[r2SCAN meta-GGA] AgCu4I5 [I-4]: bulk modulus = 40 GPa